Calculated properties

- Ta₆B₄AlSi in C2/m: LDA (remark: doubtful: the cell and its end members may not have kept one structure) energy of mixing from Ta3B2Si and Ta3B2Al in the P-3m1 structure 10.49 meV/atom